First-principles data

PtAuZn (I4mm) was studied in PET-OMat-S (machine-learned potential) (remark: without LO-TO splitting), where its maximum zone-center phonon frequency (no LO-TO splitting) equals 189 cm-1.
Within r2SCAN+D4, ordered In<sub>0.2</sub>Ga<sub>0.8</sub>P<sub>0.2</sub>As<sub>0.8</sub> (R3m) (under an applied pressure of 3 GPa) is found to have a computed energy band gap of 0.8 eV.
Within r2SCAN, Mn2GeTe4 (I-42m) (remark: doubtful: it relaxed to a cell whose proportions differ from the given one's by over 8%) is found to have a computed energy band gap of 0.9 eV.
Within HSE06, zinc-blende AlAs (F-43m) (+1.5% shear strain between [001] and [110]) is found to have a computed energy band gap of 2.1 eV. When unstrained AlAs (cubic, F-43m) is measured, the band gap is 2.16 eV (indirect).